With PBEsol on r²SCAN geometries, we obtain for dissolved Co in W2C in P-31m (rich limits set by the pure elements or spontaneous vacancies, ignoring other compounds) (remark: the same calculation in r2SCAN missed its lab check; this route is in doubt) an equilibrium E$_a$ for W-vacancy-assisted diffusion from the ground-state site, W-rich of 4.33 eV and a C-rich equilibrium activation enthalpy of diffusion via V_W, with its most stable site as the zero of energy of 4.22 eV. Calculations on an O atom (bonded to 2 In, 1 Ga and 1 Zn at 1.86 to 2.40 Å) in am-InGaZnO$_4$ (quenched sample no. 5, free of defects) with LAK on r²SCAN geometries (remark: such values missed their lab check; a learned potential made the glass; the sign means little, as η is near 1) yield a ¹⁷O QCC (C_Q) of -1.83 MHz. Calculations on AlMe3 adsorbed on hydroxylated bixbyite Y2O3(111), with 3.1 bridging OH per nm² (molecular adsorption, coverage 0.52 nm⁻²) with r²SCAN+rVV10 yield a net Bader charge of the adsorbate of -0.01 e and a vacuum-level change caused by the adsorbate of 0.47 eV. Calculations on the reaction HF* + O* → OH* + F* on W(110) with harmonic transition-state theory on optB88-vdW//rev-vdW-DF2 (remark: the same calculation in rev-vdW-DF2 missed its lab check on barriers) yield a log₁₀(k$_1$/s⁻¹), forward step, per site with θ = 1 for each adsorbed reactant, T = 200 °C of 11.9, a log₁₀(k$_1$/s⁻¹), forward step, per site with θ = 1 for each adsorbed reactant, T = 300 °C of 11.8, a log₁₀(k$_1$/s⁻¹), forward step, per site with θ = 1 for each adsorbed reactant, T = 400 °C of 11.8 and a log10 of the reverse rate coefficient in s⁻¹ per surface site at 300 °C, for unit coverages of the reacting species of 10.1. Calculations on the process CH$_3$C(O)OOH + SiH$_2$(OH)(SiH$_2$OH) → CH$_3$COOH + SiH$_2$(OH)(OSiH$_2$OH) in the aqueous phase (undissociated species, c = 1 mol/L, pure H2O as implicit solvent only) with LC-ωPBE-D3(BJ)/SMD//B3LYP-D4 (remark: checked against only a few measurements) yield a reaction free energy at 25 °C of -562.2 kJ/mol. With LAK + Boltzmann transport with a constant relaxation time, we obtain for the Lu-Ni-Al compound Lu$_2$Ni$_2$Al in Immm (structure optimized with r2SCAN, axes chosen so that c > b > a) (remark: the same calculation in r2SCAN missed its lab check on Hall coefficients for a constant mean free path; so anisotropic that a polycrystal's value can lie far from the mean) an ordinary Hall coefficient for B ∥ a and ω$_{cτ}$ ≪ 1 at 295 K (R$_H$ < 0 for electrons) of -3.85 ×10⁻¹⁰ m³/C, an initial slope dρ_H/dB of the ordinary Hall resistivity for B ∥ b at 295 K (negative if electron-like) of 2.46 ×10⁻¹⁰ m³/C, a low-field ordinary Hall coefficient R$_H$ at 295 K for B ∥ c of 2.07 ×10⁻¹⁰ m³/C and a direction-averaged ordinary low-field Hall coefficient R$_H$ at 295 K (negative for electrons) of 0.226 ×10⁻¹⁰ m³/C. With transition-state theory on ωB97M-V//r²SCAN+rVV10, we obtain for the reaction CF3COOH → C2O2F3* + H* on amorphous Si$_3$N$_4$ surface with 4.3 NH$_2$ nm⁻² and 4.3 NH nm⁻² (1.16 nm² periodic slab, gas held at 10 Pa) (remark: r2SCAN+rVV10 missed its lab check on sticking probabilities; its edge-sharing tetrahedra may be unusually reactive; no saddle was found; one patch of a glass that a learned potential made; the product can fall back, so it assumes a further step that takes 1 s; the slab has a lower form) a log10 of the net rate per site in s⁻¹ at 150 °C, for this reaction in the absence of competing ones of 1.4, a log10 of the net rate per site in s⁻¹ at 250 °C, for this reaction in the absence of competing ones of -1.5, a log10 of the net rate per site in s⁻¹ at 350 °C, for this reaction in the absence of competing ones of -3.4 and a log10 of the net rate per site in s⁻¹ at 450 °C, for this reaction in the absence of competing ones of -4.8. With r²SCAN, we obtain for InGaZnO$_4$:Nb (R3m, 25% substitution on the Zn site, [Nb] = 3.1×10²¹ cm⁻³) (ordered uncharged dopants in a crystal with separate gallium and zinc layers, r2SCAN-optimized lattice of the undoped material, spin-orbit effects ignored) (remark: not checked against measurements) an E$_F$ relative to the CB edge (undoped host, rigid bands, equal number of added electrons) of 1.979 eV and a rigid-band density of states at the Fermi level of the undoped host at the same electron concentration of 3.4e+21 per eV per cm³. Calculations on the gas-phase dissociation B(OEt)3 → B(OEt)2 + OEt with B2GP-PLYP-D3(BJ)//ωB97X-D3(BJ) (remark: not checked against measurements; a structure keeps a stray imaginary mode) yield a 0 K bond dissociation energy of 5.74 eV. With PBE0-D3(BJ)//ωB97X-D3(BJ), we obtain for the reaction IF$_2$(g) + e⁻ → IF⁺(g) + F(g) + 2e⁻ (remark: not checked against measurements) a thermochemical threshold E$_{th}$(0 K) of 12.53 eV. With r²SCAN, we obtain for vacancy-mediated migration of Ir in Cu in Fm$\bar{3}$m (substitutional on the Cu site, paired with V_Cu) a Bader charge on Ir at the saddle point of -0.52 e, a magnetic moment of Ir at the transition state of 0.0 μ_B, a relaxation volume at the saddle point of 0.4 Å^3 and a shortest Ir–Cu separation in the transition-state geometry of 2.41 Å. With rev-vdW-DF2//r²SCAN+rVV10, we obtain for N$_2$ on fluorinated β-Ga$_2$O$_3$(010) (2.9 terminal F and 8.7 bridging F per nm²) (molecular adsorption, coverage 0.73 nm⁻²) (remark: not checked against measurements; the surface is metastable, as it has a lower form) a ΔE$_{ads}$ (negative means binding) of -0.30 eV. Calculations on Al_Si at the (111) CTB in Si in Fd$\bar{3}$m (q = 0, impurity together with the carrier it contributes, as at high dopant concentration) with PBEsol on rescaled r²SCAN geometries (VASP) (remark: not checked against measurements) yield a segregation energy at the site closest to the fault plane (negative = bound) of -0.058 eV. Calculations on the aqueous cleavage of the Si-O bond of Si-OH at a corner of the cube Si8O12, whose other corners bear H (a cluster model of SiO2) by HF with H3O⁺ (3 further explicit waters, etchant at 1 mol/L, its parts already together, associative path) with ωB97M-V/C-PCM//B3LYP-D4 (remark: this method missed its lab check) yield an overall free-energy barrier ΔG‡ (25 °C, largest climb from the reactants or any earlier minimum) of 83.8 kJ/mol and a decadic logarithm of the Eyring–Polanyi rate per bond in s⁻¹ at 25 °C with the pre-formed etchant complex at 1 mol dm⁻³ of -1.9. With r²SCAN, we obtain for Y_i in amorphous SiO$_2$ (charge q = +3, E$_F$ − E$_{VBM}$ = E$_g$/2, mean of the per-cell minimum-energy sites) (remark: not checked against measurements; a learned potential made the glass) a solution energy relative to bulk Y of 0.71 eV and a solution energy relative to a free Y atom of -3.40 eV. Calculations on Pt adatom on a free-standing 1H-MoS$_2$ monolayer with two neighbouring V_S2 column vacancies, top and bottom S missing in each (landing site, 77 atoms in the sheet supercell) with r²SCAN+rVV10 yield a highest occupied level relative to vacuum on the atom side of -5.74 eV and an absolute LUMO level on the vacuum scale, atom side of -5.10 eV. Calculations on the reaction HCl(g) → HCl(surface, split or whole) on slab of GaN(0001) passivated with OH on ¾ of its uppermost Ga atoms and H$_2$O on the remaining ¼, at an added HCl coverage of 3.8 per nm² (1.05 nm² slab cell) with HSE06//r²SCAN+rVV10 (remark: not checked against measurements; a rebuilt layer, which a real surface needn't reach; the polar slab has an unscreened field; the starting surface has a lower form) yield a mean ΔE$_{rxn}$ from zero up to this coverage of -0.94 eV and a mean differential reaction energy over the coverage step from 1.9 per nm² to this coverage of -0.67 eV. With HSE06 ΔSCF on r²SCAN geometries, we obtain for a Zn atom (neighbours O at 2.00, 2.02 and 2.03 Å; H at 1.64 Å; nearest metal Zn at 3.08 Å; 1.64 Å from the defect) at interstitial H (charge -1; as H on metal; nearest metals Zn at 1.6 Å, Zn at 1.8 Å, In at 2.9 Å, Zn at 3.0 Å and In at 3.3 Å) in amorphous In-Ga-Zn oxide (In:Ga:Zn = 1:1:4) (remark: not checked against measurements; a learned potential made the glass; usually not the lowest form at this charge; without the cell's charged background, about 0.2 eV higher per unit of positive charge) a Zn 2p chemical shift in binding energy, referenced to the average of all Zn sites in the defect-free film of 0.31 eV. With transition-state theory on optB88-vdW//r²SCAN+rVV10, we obtain for the reaction O-H* + HfCl4 → O-HfCl3* + HCl at a full inhibitor layer of 1,3-dimethylimidazol-2-ylidene (bound by IMe + H* → C5H9N2*; 0.7 per nm²) on OH-terminated amorphous SiO$_2$ (4.1 OH nm⁻²) (1.45 nm² periodic slab, gas held at 10 Pa) (remark: not checked against measurements; one patch of a glass that a learned potential made; the slab has a lower form; with estimated vibrations) an Arrhenius parameter E$_a$ for the rate constant from the adsorbed state at 250 °C of 0.78 eV, a log10 k$_{fwd}$ (k$_{fwd}$ in s⁻¹, adsorbed reactant) at 250 °C of 5.6, a base-10 logarithm of the reverse rate coefficient in s⁻¹ at 250 °C of 9.0, an Arrhenius activation energy for desorption of the gaseous product at 250 °C of 0.35 eV, a log10 of the desorption rate constant of the gaseous product in s⁻¹ at 250 °C of 12.2 and a log10 of the reaction probability at 250 °C of 0.0. Calculations on interstitial Co in monoclinic HfO2 in P21/c (charge 0, spin 1/2, about C1 symmetry, nucleus: O with 1 Co at 1.98 Å and 4 Hf at 2.17 to 2.32 Å, 1.98 Å from the atom with the most spin) with r²SCAN on HSE06 geometries (remark: in a test radical the isotropic part was over 25% off the all-electron value) yield a ¹⁷O A$_{iso}$ of -10.7 MHz and a ¹⁷O dipolar hyperfine coupling T (A∥ = a$_{iso}$ + 2T) of -1.19 MHz. With r²SCAN-D4//ωB97X-D3(BJ), we obtain for gaseous Al(NMe2) (name: (dimethylamido)aluminium) (remark: not checked against measurements) an adiabatic ionization energy (AIE) of 7.70 eV. Calculations on the gas-phase DEA pathway from SiH$_3$SiH to the fragment anion SiH$_3$⁻ and its neutral counterpart SiH with B2GP-PLYP-D3(BJ)//ωB97X-D3(BJ) (remark: not checked against measurements) yield a thermochemical threshold E$_{th}$(0 K) of 1.32 eV. Calculations on an O atom (bonded to 1 Ga and 3 Zn at 1.90 to 2.08 Å) in amorphous In-Ga-Zn oxide (In:Ga:Zn = 1:1:2) (defect-free, quenched sample 2) with LAK on r²SCAN geometries (remark: such values missed their lab check; a learned potential made the glass) yield a ¹⁷O QCC (C_Q) of -1.37 MHz. Calculations on the aqueous Si(OSiH$_3$)$_2$F-OSiH$_3$ + H$_2$SO$_4$ reaction (Si–O cleavage, SiO$_2$ cluster model) (3 additional explicit water molecules, 1 M preassociated etchant, associative pathway) with r²SCAN-D4/SMD//B3LYP-D4 (remark: this method missed its lab check) yield an overall free-energy barrier ΔG‡ (25 °C, largest climb from the reactants or any earlier minimum) of 74.7 kJ/mol and a decadic logarithm of the Eyring–Polanyi rate per bond in s⁻¹ at 25 °C with the pre-formed etchant complex at 1 mol dm⁻³ of -0.3.